Simulation summary

Calculations on Au6 Cd1 Pd1 in I4/mmm, no. 139 (under 2 GPa pressure) with r2SCAN+SOC yield a volume per atom of 17.0 A^3/atom. With MACE-MPA-0 (machine-learned potential), we obtain for Mg1 S2 Se3 Zn4 in R3m, no. 160 a GH of 25.13 GPa, an isotropic Young's modulus in the Voigt–Reuss–Hill (VRH) scheme of 65.99 GPa, a C11 of 99.68 GPa, a C12 of 42.23 GPa, a C13 of 34.21 GPa and a C33 of 108.1 GPa. With PBEsol, we obtain for In1 Mg1 Ni2 in P6_3/mmc, no. 194 a bulk modulus B of 115 GPa. Calculations on Au2 Ca1 Sr1 in Amm2, no. 38 with LDA yield a volume per atom of 25.5 A^3/atom. Calculations on La2 Mg3 Sr1 in P4/mmm, no. 123 with PBEsol yield a volume per atom of 31.5 A^3/atom. Calculations on Mg1 Pb3 S6 Sn2 in P3m1, no. 156 with r2SCANh yield a computed lowest direct bandgap of 0.657 eV. Calculations on Ag4 Ba1 Ca1 Sn4 in Cmmm, no. 65 with r2SCAN+SOC yield a volume per atom of 25.8 A^3/atom. Calculations on CrMoAu10 in C2/m with r2SCAN yield a mean density of states in a window of roughly ±0.4 eV centred on EF of 0.464 states/eV per atom, a degree of spin polarisation around EF of 12.80 %, a highest zone-center phonon frequency of the computed cell of 174.7 cm⁻¹, a largest atomic spin magnetic moment of 3.975 μB and an enthalpy of mixing ΔH_mix from the C2/m end members CrAu5 and MoAu5 of 5.941 meV atom⁻¹.